First-principles data

With VASP (PBEsol with hybrid band edges), we obtain for niobium-doped WS2 with a dopant concentration of 10^20.65 cm⁻³, annealed at 775 °C after growth at 1100 °C, an anion share of 1 and a hydrogen partial pressure of 10^−3 bar (remark: hydrogen from H2 or its compound with the anion, whichever gives it the lower chemical potential) a common logarithm of the number of holes per cubic centimeter of 20.65, an acceptor energy level of 0.186 eV, a log₁₀(solubility/cm⁻³) of 20.42 and a dopant supersaturation of 0.160 eV.
With VASP (PBEsol with hybrid band edges), we obtain for Ge, doped with 10^20.22 cm⁻³ Ga, grown at 800 °C a common logarithm of the number of holes per cubic centimeter of 20.22, a log10 of the compensating charge density in cm⁻³ of 13.79 and a dopant supersaturation of -0.255 eV.